DFT results

Crystal, Symmetry, Case, Theory, Atomic volume [A^3/atom]
Ti₃Zn₂Ga, P4/mmm, -, PBEsol, 14.9
In₅Sb₃Se₃, Pmm2, -, GAM, 37.5
InGaPAs, Pmm2, -2.4% strain applied along the [001] axis, r²SCAN, 24.0
V₂WMo, Fm3̄m, at 3 gigapascals, LDA, 13.6